| Formula | Space group | Case | Functional | Remark | DOS within ~0.2 eV of E_F [states/eV per atom] |
|---|---|---|---|---|---|
| Hf2Ni4ZnGa | P-3m1 | (11-20) surface, 10.1 Å film | r2SCAN+rVV10 | - | 0.618 |
| orthorhombic TaW2B4 | Immm | (100) surface plane, 7.7 Å thick film | GGA-PBEsol | - | 0.535 |
| VMoRu | P4/nmm | (100) surface, 6.0 Å film | HSE | - | 0.620 |
| orthorhombic SrCaAuAl | Amm2 | (010) surface plane, 4.4 Å thick film | HSE | doubtful | 0.549 |
| hexagonal YCuP | P-6m2 | (11-20) surface plane, 9.7 Å thick film | v2-sregTM | - | 0.596 |
| monoclinic Hf2CoAu | P21/m | - | rMS-RPBEl | - | 0.571 |
| YB4 | P4/mbm | (101) surface, 3.5 Å film | optB88-vdW | - | 0.385 |
| hexagonal TaAu5 | P-62m | (10-10) surface plane, 12.8 Å thick film | GGA-PBEsol | - | 0.587 |